Calculations on Ca3MgTe4 (space group Cmmm) with r²SCAN yield an incompressibility of 42 GPa.
Calculations on the (111) surface of GdCoGa2 (space group Cmmm) with r²SCAN yield a surface formation energy of 1.44 J m-2.